Al3In3P4As2 [P3m1] | WC | calculated band gap 0.79 eV
V2Nb3N5 [P-6m2], on the lattice of Ta2Nb3N5 | hybrid DFT (HSE06) | calculated band gap 0.00 eV